Simulation summary

Crystal	Case	Theory	Remark	Base-10 logarithm of the reaction rate in s⁻¹ per unoccupied site, starting from the gaseous reactant at 1 Torr and 25 °C	Base-10 logarithm of the reaction rate in s⁻¹ per unoccupied site, starting from the gaseous reactant at 1 Torr and 250 °C	Base-10 logarithm of the reaction rate in s⁻¹ per unoccupied site, starting from the gaseous reactant at 1 Torr and 600 °C	Common logarithm of the rate coefficient in s⁻¹ for crossing the barrier from the adsorbed state at 25 °C	Common logarithm of the rate coefficient in s⁻¹ for crossing the barrier from the adsorbed state at 250 °C
Si(110) with a monolayer of H (one on each outermost Si atom)	etch step (*Si)(*SiH)2SiBr + HBr(g) → (*SiH)2SiBr2 + *SiH (HBr breaking the Si-Si back bond), in-plane cell area of 1.25 nm²	transition-state theory on r²SCAN+rVV10	this method missed its lab check on barriers	-32.6	-17.2	-8.8	-26.0	-9.4